Simulation summary

Q: What does DFT (r2SCAN) give for a Ni2Ga(11-24) slab (space group P63/mmc) (spin-paired calculation)?
A: The vacuum work function is 4.67 eV.

Q: What does r2SCAN with independent particles and HSE06's gap, at 589 nm give for BaSb2O6 (space group P-31m) (gap: HSE06, wavelength: 589, thickness: 500)?
A: The n at 589 nm (for ħω < direct E_g) is 1.80 and the birefringence Δn at 589 nm for a photon energy below the direct gap is 0.031.